DFT results

With DFT-PBEsol, we obtain for B8 ferrous oxide (+3% uniaxial strain along [11-20]) a magnetic moment of 0.0 μB/atom. With DFT-PBEsol, we obtain for a two-dimensional (2D) nanosheet of SnSSe (+2% biaxial strain in its plane) a calculated smallest direct gap of 1.362 eV. With DFT-r2SCAN, we obtain for YSc4GaN6 in Cm (+1% biaxial strain in the (100) plane) a hole mass (harmonic mean over directions) of 0.425 m_e, an energy relative to the unstrained cell of 2.909 meV/atom and a mean in-plane stress, positive in tension of 4.212 GPa. Calculations on Cd7Si in No. 123 with DFT-PBEsol (remark: doubtful) yield a density of states within about 0.2 eV of the Fermi level of 0.389 states/eV per atom. With DFT-PBEsol, we obtain for Pt3NiAl4 in No. 146 a lattice constant a of 6.806 Å, a lattice constant c of 8.314 Å, a density of 11.23 g/cm³, a mean distance to the nearest neighbour of 2.507 Å, a shortest distance from Ni to its first shell of neighbours of 2.498 Å and a longest distance from Ni to its first shell of neighbours of 2.595 Å. With DFT-HSE06, we obtain for ScInAl2N4 in P3m1 (-2.25% biaxial strain in the (11-20) plane, other dimensions held) a calculated band gap of 2.9 eV. Calculations on a two-dimensional (2D) nanosheet of Zr2SSe3 with DFT-HSE06 yield an electron affinity of 5.0 eV. With PBE+D3, we obtain for α-quartz-type aluminum orthophosphate (-2.4% biaxial strain in the (11-20) plane) a calculated smallest direct gap of 6.100 eV. With DFT-PBE, we obtain for MgCu2-type ScNi2 a density of states within about 0.2 eV of the Fermi level of 0.778 states/eV per atom. With DFT (LDA), we obtain for thallium gallium sulfide in No. 187 a formation energy of -0.5 eV/atom. With DFT-PBE, we obtain for Na3AsP2H18 in No. 164 (+1.5% biaxial strain in the (10-10) plane, other dimensions held) a mean distance to the nearest neighbour of 1.662 Å, a shortest distance from As to its first shell of neighbours of 1.635 Å and a longest distance from As to its first shell of neighbours of 1.635 Å. With DFT (LDA), we obtain for Al3B5N8 in No. 25 a volume of 10 Å³/atom. With DFT-PBE, we obtain for a two-dimensional (2D) nanosheet of MoSeTe (+3% uniaxial strain along a shortest lattice vector) (remark: doubtful) an electron affinity of 3.7 eV. Calculations on rock-salt BaSe in Fm-3m with PBE+SOC yield a longitudinal speed of sound in a polycrystal of 3.731 km/s, a transverse speed of sound in a polycrystal of 2.145 km/s and an elastic Debye temperature of 212.6 K. With PW91, we obtain for ZrVSe4 in No. 7 (+1.6% biaxial strain in the (001) plane) a magnetic moment of 0.2 μB/atom. Calculations on CoPtNi in No. 44 with DFT-PBE yield a density of states within about 0.2 eV of the Fermi level of 0.916 states/eV per atom, a mean Fermi velocity of 3.358 10⁵ m/s, a spin polarisation near the Fermi level of -61.24 % and a largest spin moment on one atom of 1.923 μB.